{"compound": "monoclinic double perovskite Sr2YbNbO6", "method": "revPBE", "energy of formation [eV/atom]": -2.8}